{"formula": "Ba6Se3Te2S", "sg": "#12", "xc": "WC", "remark": "doubtful", "average electron effective mass [m0]": 0.35}
{"formula": "RbKSb2F8", "sg": "#5", "xc": "r2SCAN+D3(BJ)", "average electron effective mass [m0]": 1.43}
{"formula": "RaAlO6I", "sg": "#149", "xc": "DFT (r2SCAN)", "average electron effective mass [m0]": 0.54}
{"formula": "MgScNS", "sg": "#123", "xc": "LAK", "average electron effective mass [m0]": 0.41}
{"formula": "Bi3SbSe2Te4", "sg": "#160", "xc": "HSE06+D3(BJ)", "average electron effective mass [m0]": 0.13}
{"formula": "Rb2Ca2SbBi", "sg": "#99", "xc": "SCAN", "average electron effective mass [m0]": 0.21}
{"formula": "SnSi5C6", "sg": "#1", "xc": "DFT (r2SCAN)", "average electron effective mass [m0]": 0.32}
{"formula": "Ca5Se4Te", "sg": "#71", "xc": "hybrid DFT (HSE06)", "remark": "doubtful", "average electron effective mass [m0]": 0.37}
{"formula": "GeSn2S3Se3", "sg": "R3", "xc": "OFR2", "average electron effective mass [m0]": 0.38}
{"formula": "lutetium titanate (Lu2Ti2O7)", "sg": "#12", "xc": "AM05", "remark": "doubtful", "average electron effective mass [m0]": 2.29}
{"formula": "PtSiS", "sg": "#29", "xc": "r2SCAN-L", "average electron effective mass [m0]": 0.27}
{"formula": "Sr2Ge4Te5S", "sg": "#12", "xc": "DFT (PBEsol)", "average electron effective mass [m0]": 0.13}
{"formula": "LaYCu2O2Te2", "sg": "#99", "xc": "DFT (r2SCAN)", "average electron effective mass [m0]": 1.53}
{"formula": "Mo2SSe2Te", "sg": "#6", "xc": "r2SCAN+D3(BJ)", "remark": "doubtful", "average electron effective mass [m0]": 0.67}
{"formula": "YAlO3", "sg": "P3m1", "xc": "GAM", "average electron effective mass [m0]": 0.43}
{"formula": "AgCuGa2Te2S2", "sg": "C2", "xc": "DFT (r2SCAN)", "average electron effective mass [m0]": 0.10}